Simulation summary

tetragonal Mn5GeB2 (I4/mcm, No. 140), (0 0 1) surface
functional: DFT (r2SCAN)
oxygen adsorption energy calculated with the r²SCAN functional: -1.08 eV
nitrogen adsorption energy calculated with the r²SCAN functional: -1.55 eV
E_ads(N) − E_ads(O) (r2SCAN): -0.473 eV

Fe7PtN2 (Fm-3m), (100) surface
functional: DFT (r2SCAN)
oxygen adsorption energy calculated with the r²SCAN functional: -1.334 eV

rhombohedral hafnium niobium carbide HfNb2C2 (R-3m, No. 166), (01-15) surface, slab: large
functional: DFT (r2SCAN)
oxygen adsorption energy calculated with the r²SCAN functional: -3.129 eV

Pd7SnSb2 (P21/m), (010) surface, slab: large
functional: DFT (r2SCAN)
oxygen adsorption energy calculated with the r²SCAN functional: 1.366 eV
ΔE_ads(OOH) at the r²SCAN level: 3.68 eV
difference in adsorption energy (O minus OOH) at the r2SCAN level: -2.32 eV